r2SCAN on HSE06 geometries run on rutile SnO2 (P42/mnm), Ru on Sn's site, charge 0, spin 1, about D2h symmetry, nucleus: Ru with 6 O at 1.98 to 2.01 Å, part of the defect and with the most spin finished: site spin magnetisation (Voronoi-cell integration) = 1.493 electrons
DD-PBE0 on HSE06 geometries run on low quartz (silica), Na-Zr pair (Naᵢ–Zr_Si), charge 0, spin 1/2, about C1 symmetry, nucleus: O with 2 Si at 1.62 Å, 3.03 Å from the atom with the most spin (remark: this charge is never the stable one) finished: Fermi contact hyperfine coupling a_iso of ¹⁷O = -14.7 MHz, anisotropic ¹⁷O hyperfine coupling constant b (A∥ = a + 2b) = -0.78 MHz, eQV_zz/h at the ¹⁷O nucleus = -5.26 MHz, site spin magnetisation (Voronoi-cell integration) = 0.027 electrons
HSE06-D3(BJ)//r2SCAN+rVV10 with a CCSD(T) cluster correction run on H-terminated 4H-SiC(0001) (one H per surface Si atom), etch step (*C)3Si• + Br2(g) → (*C)3SiBr + Br(g) (the dangling bond taking Br from Br2), cell area 0.98 nm² (remark: not checked against measurements; on the hexagonally stacked one of this polytype's two terraces; without the halogen atom's spin-orbit coupling) finished: reaction energy ΔEr (free reactants → free products) = -2.32 eV, ΔE (separated reactants → adsorbed products) = -2.48 eV
r2SCAN meta-GGA run on gallium nitride (GaN), Zn-Ca pair (ZnGa–CaGa), most stable configuration of each charge state (remark: the pair may not be bound; not checked against measurements) finished: P_min (q = -2, EF at VBM), lowest principal value of the elastic dipole tensor Pij (P > 0 for expansion) = 15.2 eV, intermediate principal value of the elastic dipole tensor (positive = expansive) for charge state -2, Fermi level at the VBM = 15.3 eV, maximum principal elastic dipole, charge -2, EF − E_VBM = 0 (positive for expansion) = 17.8 eV
r2SCAN+rVV10 on rescaled PBEsol geometries run on TiN (Fm-3m), (7 11 9) surface, unreconstructed, vicinal to Ti-ended (111), lowest-energy edge termination in PBEsol at midway chemical potentials, whose least coordinated atom is Ti with 3 neighbours, with 1 more N atom per period than the crystal and its terraces would have (remark: not checked against measurements; run without spin, though a magnetic state lies lower) finished: work function Φ = 4.36 eV
r2SCAN+rVV10 run on Ge(111) surface with each topmost Ge atom bonded to one H atom, etch step (*Ge)GeF3 + H2O(g) → *GeH + GeF3(OH)(g) (H2O breaking the last Ge-Ge back bond), cell area 1.25 nm² (remark: its k-points omit Γ, so the gap may be too wide) finished: bottom of the slab's unoccupied states relative to vacuum at the end of the step, with any evolved gas removed = -3.20 eV
r2SCAN on HSE06 geometries run on monoclinic HfO2 (P21/c), Ti on Hf's site next to interstitial N, charge 0, spin 1/2, about C1 symmetry, nucleus: O with 1 Ti at 2.04 Å and 2 Hf at 2.04 Å, 2.61 Å from the atom with the most spin (remark: this charge is never the stable one) finished: site spin magnetisation (Voronoi-cell integration) = 0.025 electrons
LDA on r2SCAN+rVV10 geometries run on vacuum-separated ZrO₂ (110) slab containing 6 cation planes and constructed from the tetragonal structure (space group P42/nmc), H₂O adsorbed on both surfaces at 3 per 26 Å² each, indexed to lattice parameters 3.6, 3.6 and 5.2 Å (remark: the same calculation in r2SCAN+rVV10 missed its lab check; the bare film is only metastable) finished: mean H₂O uptake energy per molecule, relative to the adsorbate-free film (negative if downhill) = -1.802 eV